First-principles data

* N2NbRu (P3m1, No. 156): MACE-MPA-0 (machine-learned potential) formation energy from the elements -0.26 eV per atom
* V5BSi3 (P63/mcm): DFT (PBE) volume per atom 12.1 A^3/atom